We ran SevenNet-0 (machine-learned potential) on MgZnGa4O8 (F-43m) and found that its speed of sound (shear waves, polycrystal) is 3.427 km/s and its θD^el is 517.1 K.

We ran r2SCAN meta-GGA on Al3Cu (Pm-3m) and found that its speed of sound (shear waves, polycrystal) is 3.317 km/s and its θD^el is 451.3 K.

When SnPbSi2Ge4 (Cm) is calculated with PET-OMAD-S (machine-learned potential), the speed of sound (shear waves, polycrystal) is 2.279 km/s and the θD^el is 258.0 K.

When Al5In3O12 (P1) is calculated with MACE-MPA-0+D3(BJ) (machine-learned potential), the speed of sound (shear waves, polycrystal) is 4.243 km/s and the θD^el is 661.8 K.

We ran MACE-MPA-0 (machine-learned potential) on Li4Mg4As3P (P-43m) and found that its speed of sound (shear waves, polycrystal) is 3.592 km/s and its θD^el is 440.6 K.

We ran GGA-PBE on Na7LiSe4 (P-43m) and found that its speed of sound (shear waves, polycrystal) is 2.319 km/s and its θD^el is 259.9 K.

We ran MACE-MPA-0 (machine-learned potential) on Sn3SiO8 (P2) and found that its speed of sound (shear waves, polycrystal) is 3.847 km/s and its θD^el is 573.0 K.

We ran PET-OMAD-S (machine-learned potential) on Ta4Nb2AsPC4 (Cm) and found that its speed of sound (shear waves, polycrystal) is 2.619 km/s and its θD^el is 363.9 K.

When Cd2Al3GaS8 (C2) is calculated with SevenNet-0 (machine-learned potential), the speed of sound (shear waves, polycrystal) is 2.499 km/s and the θD^el is 289.1 K.

We ran PET-OMat-S (machine-learned potential) on Pt6CoIrSi8 (Cm) and found that its speed of sound (shear waves, polycrystal) is 2.609 km/s and its θD^el is 354.3 K.

When LuGaAl2O6 (R3) is calculated with MACE-MPA-0 (machine-learned potential), the speed of sound (shear waves, polycrystal) is 3.724 km/s and the θD^el is 571.9 K.

We ran PET-OMAD-S (machine-learned potential) on Cd2Hg2Zn4P4Br3Cl (Fmm2) and found that its speed of sound (shear waves, polycrystal) is 1.685 km/s and its θD^el is 191.4 K.